Within HSE06, NiAu4 (No. 71) (in the unit cell of PdAu4) is found to have a DOS near E_F (about ±0.2 eV) of 0.392 states/eV per atom. As measured, CoNi (Fm-3m) has an ordered moment of 1.8 μB (for Co, neutron diffraction). CoNi (No. 166) was studied in SCAN, where its DOS near E_F (about ±0.2 eV) equals 1.020 states/eV per atom, its avg. Fermi velocity v_F equals 3.787 10⁵ m/s, its spin polarization ratio near the Fermi energy equals -73.91 % and its maximum local spin moment equals 1.912 Bohr magnetons. CaLaZn (No. 107) (uniaxial strain ε = +1.6% along [100]) was studied in PBEsol+D3, where its DOS near E_F (about ±0.2 eV) equals 0.915 states/eV per atom and its avg. Fermi velocity v_F equals 2.616 10⁵ m/s. Within HSE06, Mo6PtNi2 (No. 164) is found to have a DOS near E_F (about ±0.2 eV) of 0.750 states/eV per atom.